Computed values

Calculations on the gas-phase dissociative electron attachment e⁻ + BMe2(CH2Ph) → BMe2⁻ + CH2Ph with B2GP-PLYP-D3(BJ)//ωB97X-D3(BJ) (remark: not checked against measurements; spin-contaminated) yield a 0 K thermochemical limit for the reaction of 4.02 eV.